When 2H-WSe2 is calculated with r²SCAN, corrected for spin-orbit coupling, the calculated smallest direct gap is 1.35 eV. Experimentally, WSe2 (P63/mmc) has a smallest direct gap of 1.78 eV (2H, single crystal, 117 K, A exciton series limit, n = 2 to 5, thickness above 200 nm, exciton absorption series). When ZnB12O24H10 (P21/c) (after r2SCAN+rVV10 structural relaxation) is calculated with DD-r²SCANH with spin-orbit coupling, the calculated smallest direct gap is 10.58 eV. We ran DFT (PBEsol) on OsSb2 (Pnnm) and found that its calculated smallest direct gap is 0.78 eV. We ran B3LYP on Ta2K3AsSe11 (Cc) (remark: it relaxed far from the starting structure) and found that its calculated smallest direct gap is 2.53 eV.